crystal, symmetry, case, theory, remark, result
Mo1 Ni1 Si2, "Pmn2_1, orthorhombic", -, PET-OMat-S (machine-learned potential), -, Voigt–Reuss–Hill shear modulus 76.42 GPa; aggregate Young's modulus Y (VRH) 202.2 GPa; Poisson's ratio (Voigt–Reuss–Hill average) 0.323; longitudinal wave velocity of the polycrystalline aggregate 6.531 km/s; transverse elastic wave velocity in the polycrystal 3.341 km/s; elastic Debye temperature θ_D 476.6 K
Bi2 Na2 Se1 Te3, "Imm2, orthorhombic", -, LDA, -, mean atomic volume 29.3 A^3/atom
CSiO4, I41md, -2.4% uniaxial strain along [110], r2SCAN, -, m_e* 0.49 m₀
InCu7O4, C2/m, +1.2% biaxial strain in the (001) plane, optB88-vdW, -, hole conductivity effective mass (directional harmonic mean) 1.266 m₀; strain energy per atom 0.420 meV atom⁻¹; average of the two in-plane principal stresses (tension taken as positive) 0.358 GPa
Al2 S1 Se3 Tl2, "P3m1, trigonal", -0.8% uniaxial strain along [1-100], PBE+D3(BJ), doubtful, hole conductivity effective mass (directional harmonic mean) 0.620 m₀
Co4 Pd1 Pt3, "Pmmm, orthorhombic", at 16 GPa, LDA, -, net spin moment 1.01 μB per atom
In1 N2 Sc1, "P3m1, trigonal", -, MACE-MPA-0 (machine-learned potential), -, ΔE_f -0.82 eV/atom
O7 Os2 Sb2, "Fd-3m, cubic", -, PBEsol, -, calculated minimum vertical band gap 0.266 eV